DFT results

PbSnSe2 in P4/mmm, No. 123 by rVV10 => lowest zone-center optical phonon frequency (negative if imaginary) -45.93 1/cm
antiperovskite Gd3AlC, (001) in-plane biaxial strain of -2.4% by DFT-HSE06 => lowest zone-center optical phonon frequency (negative if imaginary) -92.96 1/cm